Crystal, Symmetry, Method, Remark, Highest-frequency Γ mode without LO–TO splitting [1/cm]
BaAl₂Sb₂O₇, #155, r²SCAN, without LO-TO splitting, 995
Ba₄ZrAs₄, #137, r²SCAN+rVV10, without LO-TO splitting, 257
RbScHBP₂O₉, #2, r²SCAN, without LO-TO splitting, 3710
β1-K₂ThF₆, -, r²SCAN, without LO-TO splitting, 446
BiInSe₂, #12, r²SCAN+rVV10, has imaginary modes; without LO-TO splitting, 207
PbAl₂S₄, #66, r²SCAN, without LO-TO splitting, 513
TlTaWO₆, #46, r²SCAN, without LO-TO splitting, 978
CdZnTe₂, #122, r²SCAN+rVV10, without LO-TO splitting, 181